| compound | space group | system | theory | remark | calculated VBM–CBM gap [eV] |
|---|---|---|---|---|---|
| monoclinic Sr<sub>2</sub>SiO<sub>4</sub> | - | - | DFT-HSE06 | - | 6.3 |
| GaAl<sub>4</sub>PAs<sub>4</sub> (010) surface | Cm | 8.0 Å thick layer | DFT-r2SCAN | - | 1.6 |
| HfZr2TiSe8 | C2/m | - | BEEF-vdW | doubtful: the gap is so narrow that the bands may be crossed or inverted | 0.1 |
| MgYPd | - | (001) film, about 13 Å thick (on the ordered crystal's own axes), with La for the outermost Y | DFT-HSE06 | - | 0.0 |
| Rb<sub>5</sub>Cl<sub>4</sub>I (010) surface | C2/m | 9.4 Å thick layer | DFT-HSE06 | - | 4.6 |
| Zr<sub>2</sub>Co<sub>2</sub>Al (100) surface | P4/mbm | 13.7 Å thick layer | DFT-HSE06 | - | 0.0 |
| Ti<sub>3</sub>CrN<sub>4</sub> (11-20) surface | R-3m | 5.9 Å thick layer | DFT-HSE06 | - | 0.0 |
| WGe<sub>2</sub> (101) surface | I4/mmm | 6.1 Å thick layer | DFT-HSE06 | - | 0.0 |